Computed values

| compound | system | method | remark | binding energy (positive if bound) relative to a free NH radical (Fermi level at the VBM of monoclinic HfO2) [eV] | binding energy (positive if bound) relative to a free NH radical (Fermi level at mid-gap of monoclinic HfO2) [eV] |
|---|---|---|---|---|---|
| interfacial O-vacancy–NH complex at the monoclinic HfO2(001)/amorphous SiO2 interface | located in the monoclinic-phase HfO2, 0.2 Å off interface #1 | r²SCAN | one site in one model; the defect moves or rebonds away from this site; not checked against measurements | 0.15 | 4.63 |